Simulation summary

TiBiSb [Ima2] by r2SCAN -> unscreened free-carrier plasma energy ħω_p 1.81 eV, minimum unscreened plasma energy over polarizations 1.64 eV, lowest plasmon frequency 17.02 eV, opaque-surface solar absorptance α_sol 42 %, visible light transmittance of a 10 nm film 14 %, hyperbolic bandwidth 0.00 eV
MgMnNi4 [F-43m, no. 216] by r2SCAN -> unscreened free-carrier plasma energy ħω_p 4.46 eV, lowest plasmon frequency 11.58 eV, plasmonic FOM (−Re ε/Im ε) at 633 nm 0.57, opaque-surface solar absorptance α_sol 33 %, visible light transmittance of a 10 nm film 28 %, average interband dielectric loss factor ε″ over the 800–2500 nm band 53
Hf2GaAl [P21/m] by r2SCAN -> unscreened free-carrier plasma energy ħω_p 4.86 eV, minimum unscreened plasma energy over polarizations 3.73 eV, lowest plasmon frequency 17.08 eV, opaque-surface solar absorptance α_sol 47 %, visible light transmittance of a 10 nm film 30 %, hyperbolic bandwidth 0.00 eV
Ni2Ta9S6 [P-62m, no. 189] by r2SCAN -> unscreened free-carrier plasma energy ħω_p 1.41 eV, minimum unscreened plasma energy over polarizations 0.76 eV, lowest plasmon frequency 21.38 eV, opaque-surface solar absorptance α_sol 50 %, visible light transmittance of a 10 nm film 29 %, hyperbolic bandwidth 0.00 eV
Pd3PtCu12 [P4/mmm, no. 123] by r2SCAN -> unscreened free-carrier plasma energy ħω_p 6.78 eV, plasmonic FOM (−Re ε/Im ε) at 633 nm 0.65, opaque-surface solar absorptance α_sol 32 %, visible light transmittance of a 10 nm film 28 %, hyperbolic bandwidth 0.00 eV, average interband dielectric loss factor ε″ over the 800–2500 nm band 18
EuPd3B [Pm-3m, no. 221] by r2SCAN -> unscreened free-carrier plasma energy ħω_p 2.99 eV, minimum unscreened plasma energy over polarizations 2.82 eV, opaque-surface solar absorptance α_sol 46 %, visible light transmittance of a 10 nm film 25 %, average interband dielectric loss factor ε″ over the 800–2500 nm band 26
Dy3Cu4Si4 [Immm] by r2SCAN -> unscreened free-carrier plasma energy ħω_p 3.17 eV, minimum unscreened plasma energy over polarizations 2.44 eV, lowest plasmon frequency 16.06 eV, opaque-surface solar absorptance α_sol 51 %, visible light transmittance of a 10 nm film 26 %, hyperbolic bandwidth 0.00 eV
LiHfPd6 [P4/mmm, no. 123] by r2SCAN -> unscreened free-carrier plasma energy ħω_p 4.69 eV, minimum unscreened plasma energy over polarizations 4.47 eV, lowest plasmon frequency 9.31 eV, opaque-surface solar absorptance α_sol 42 %, visible light transmittance of a 10 nm film 17 %, hyperbolic bandwidth 0.00 eV